Calculated properties

[HSE03] cuprite (copper(I) oxide), (111) face, 10.0 Å film: electron affinity = 4.01 eV [measured: Cu2O (cuprite, Pn-3m): electron affinity 3.1 eV (300 K, approximate value)]
[DFT (r2SCAN)] w-BN (space group P63mc), (10-10) surface, 4.4 Å film: electron affinity = 0.90 eV [measured: BN (cubic, F-43m): electron affinity -0.3 eV]
[DFT (PBEsol)] thallium(I) chloride (TlCl) (space group Fm-3m), (001) face, 9.8 Å film: electron affinity = 2.88 eV
[DFT (LDA)] wurtzite indium antimonide, (11-20) face, 4.7 Å film: electron affinity = 3.70 eV [measured: InSb (zincblende, F-43m): electron affinity 4.72 eV (300 K)]
[DFT (PBEsol)] CaCdS2O8 (space group Amm2), (010) face, 6.9 Å film: electron affinity = 3.76 eV
[DFT (PBE)] Ge2SSe (space group P21/m), 2D form, 2 layers: electron affinity = 3.47 eV
[DFT (PBEsol)] MgZn2SeTe2 (space group Imm2), (010) face, 6.4 Å film: electron affinity = 3.76 eV
[DFT (PBEsol)] In2NAs (space group Pmn21), (100) face, 7.8 Å film: electron affinity = 4.29 eV
[WC] rutile hafnia, (001) face, 8.0 Å film: electron affinity = 1.96 eV [measured: HfO2 (phase not stated): electron affinity 2.5 eV]
[DFT (PBEsol)] Zn3S2Se (space group Imm2), (010) face, 11.6 Å film: electron affinity = 3.80 eV
[RPBE] W3S4Se2 (space group Cm), 2D form, 2 layers (remark: doubtful): electron affinity = 4.39 eV
[HSE06@PBE] Ga2AlP2Sb, (11-20)-cut slab, about 8 Å thick (on the ordered crystal's own axes), with Bi for the outermost Sb: electron affinity = 3.71 eV